First-principles data

With r2SCAN+rVV10, we obtain for the band of the C-C stretch of CH2 bonded to C and Si (mixed with the rock of CH3 bonded to C; the higher in wavenumber of 2 such; one mode per cell) at the reacting site after the step O-H* + Si(nPr)Cl3 → O-Si(nPr)Cl2* + HCl on hydroxyl-terminated α-Al2O3(0001) (15.3 μ-OH/nm²) (supercell cross-section 1.4 nm²) (remark: such values missed their lab check in r2SCAN+rVV10; the product may have lower forms) a wave number (harmonic) of 1088 cm-1. Calculations on the band of the O-H stretch of weakly hydrogen-bonded OH bonded to Si (the lower in wavenumber of 2 such; 2 modes per cell) at the reacting site before the step O-H* + SiMe3(NEt2) → O-SiMe2(NEt2)* + CH4 on hydroxylated (101) face of α-cristobalite SiO2 with 4.9 OH nm⁻² present as single silanols (supercell cross-section 1.6 nm²) with rev-vdW-DF2 (remark: such values missed their lab check in r2SCAN+rVV10) yield a mean harmonic wavenumber weighted by IR intensity of 3539 cm-1. With rev-vdW-DF2, we obtain for the band of the umbrella of CH3 bonded to three Ru (3 modes per cell) at the reacting site after the step AlMe2* → AlMe* + Me* (earlier: AlMe3 monomer dissociates at its bond to Me) on bare ruthenium (0001) substrate (supercell cross-section 1.0 nm²) (remark: such values missed their lab check in r2SCAN+rVV10; one Me had left the Al atom beforehand, which the equation doesn't show; the product may have lower forms) a mean harmonic wavenumber weighted by IR intensity of 1151 cm-1. With r2SCAN+rVV10, we obtain for a gain peak (mostly the antisymmetric N-H stretch of NH2 bonded to two Mo) in the infrared difference spectrum (after less before, reacting groups only, field normal to the surface, 20 cm-1 line width) of the step N2H4 → NH2* + NH2* (N2H4 dissociates at its N-N bond) on bare molybdenum (110) substrate (supercell cross-section 1.1 nm²) (remark: such values missed their lab check in r2SCAN+rVV10; the product may have lower forms) a wave number (harmonic) of 3490 cm-1. With GGA-PBEsol, we obtain for the band of the N-H stretch of weakly hydrogen-bonded NH bonded to Hf and Si (one mode per cell) at the reacting site after the step N-H* + Hf(NMe2)4 → N-Hf(NMe2)3* + HNMe2 on (10-10)-oriented β-Si3N4 with 4.5 NH2 and 4.5 NH surface species per nm² (supercell cross-section 1.3 nm²) (remark: such values missed their lab check in r2SCAN+rVV10; the product may have lower forms) a wave number (harmonic) of 3393 cm-1. With r²SCAN, we obtain for the S–vacancy complex (S_N–Vac_Ga) in wurtzite GaN (charge -1, C1 but nearly Cs symmetry, local vibrational mode: the highest of 4, in a phonon gap) (remark: its lab check passed, but had no case like this) a wave number within the harmonic approximation of 403 cm-1 and a harmonic LVM frequency with the defect's S as S-34 instead of S-32 of 399 cm-1. Calculations on S on P's site next to interstitial H in zinc-blende GaP in F-43m (charge 0, C3v symmetry, local vibrational mode: the 3rd highest of 3 found about its light atoms, 2-fold degenerate, in a phonon gap) with r²SCAN (remark: its lab check passed, but had no case like this) yield a wave number within the harmonic approximation of 300 cm-1, a harmonic mode frequency ω (64-site supercell, Brillouin zone sampled at one point) of 299 cm-1 and a harmonic LVM frequency with the defect's S as S-34 instead of S-32 of 293 cm-1. With rev-vdW-DF2, we obtain for the band of the symmetric Hf-N stretch of N bonded to two C and Hf (mixed with the rock of CH3 bonded to N; symmetric N-C stretch of CH3 bonded to N; one mode per cell) at the reacting site after the step O-H* + Hf(NMe2)4 → O-Hf(NMe2)3* + HNMe2 on Si0.5Ge0.5(100), with OH on each dimer's Si and H on its Ge, on alternate sides of the row (1.2 nm² cell) (remark: one random arrangement of the alloy; the product may have lower forms) a wave number (harmonic) of 521 cm-1.